Computed values

| Crystal | Space group | System | Theory | Calculated energy gap [eV] |
|---|---|---|---|---|
| orthorhombic Fr₂TeS₂ | Cmc2₁ | - | DFT-HSE06 | 2.18 |
| SrAgBi | F-43m | (110) surface, 7.5 Å film | DFT-r2SCAN | 0.62 |
| monoclinic ordered InSbS₁.₅Te₁.₅ | Pm | - | rev-vdW-DF2 | 0.00 |
| tetragonal Zr₂Hf₃CN₄ | I4/mmm | (110) slab, 9.1 Å slab | HSE12s | 0.00 |
| orthorhombic PbKF₂Br | Cmcm | - | DFT-r2SCAN | 4.61 |
| tetragonal BiAu₄Pd₅ | P4/mmm | (110) slab, 7.1 Å slab | HISS | 0.00 |
| orthorhombic Pb₃MgS₃Se | Amm2 | - | DFT-HSE06 | 0.81 |
| monoclinic ZnHgCdSe₃ | Cm | (010) slab, 10.5 Å slab | HISS | 2.18 |